## monoclinic HfO$_{2}$ ($\bar{1}$11) surface after fluorination (18.3 × 10¹⁴ F atoms/cm²), surface F atom (bonded to 2 Hf; 3.3 Å below the adsorbate-free surface's top heavy atom) beside adsorbed atomic O, areal coverage of 0.76 per square nanometer
r2SCAN+rVV10 results
remark: the surface is metastable, as it has a lower form; a bond of the surface opens
shortest F-Hf bond distance: 2.06 angstrom
maximum bond distance r$_{max}$(F–Hf): 2.12 angstrom